Computed values

| compound | symmetry | case | theory | VBM depth below vacuum [eV] |
|---|---|---|---|---|
| CsPbCl₂Br | P4/mbm, no. 127 | (101) face, 9.4 Å thick | N12-SX | 6.33 |